Simulation summary

When bis(tert-butylimido)bis(dimethylamido)molybdenum adsorbed on a full inhibitor layer of aniline (bound by aniline → C6H6N* + ½ H2; 2.0 per nm²), less one molecule per cell, on clean tungsten (110) surface (1.48 nm² cell) is calculated with r²SCAN+rVV10, the d(Mo_ads–W_surf), shortest is 3.13 angstrom, the d(N_ads–W_surf), shortest is 2.24 angstrom, the vertical distance of the precursor's Mo above the undisturbed layer's highest heavy atom is 0.7 angstrom and the Bader charge of the adsorbate is -0.54 e.